DFT results

According to r2SCAN+rVV10, C<sub>2</sub>H<sub>7</sub>N<sub>3</sub>S (#14) has an electron density-of-states effective mass of 4.4 m_0, a N<sub>c</sub> at room temperature of 2.3e+20 cm^-3, an energy offset of the second conduction band from the first of 0.04 eV, an effective mass of holes of 5.3 m_0, a m<sub>dh</sub>* of 6.6 m_0 and an effective density of states for holes at room temperature of 4.2e+20 cm^-3.